DFT results

Task: estimate the AM05 result for AlCuTi (space group I4mm, #107).
Answer: density of states within about 0.4 eV of the Fermi level 0.719 states/eV per atom